Simulation summary

The band of the O-H stretch of hydrogen-bonded OH bonded to Ru and Si (one mode per cell) at the reacting site after the step O-Ru(C5H5)(CO)2* + H2O → O-Ru(OH)(CO)2* + CpH (earlier: RuCpEt(CO)2 binds at O-H and loses Et as C2H6) on (101) surface of α-cristobalite SiO₂ with 4.9 Q³ silanols/nm² (1.6 nm² cell) was studied in r²SCAN+rVV10 (remark: such values missed their lab check in r2SCAN+rVV10; the product may have lower forms), where its harmonic wavenumber equals 3594 cm-1 and its harmonic wavenumber with D in place of H equals 2616 cm-1.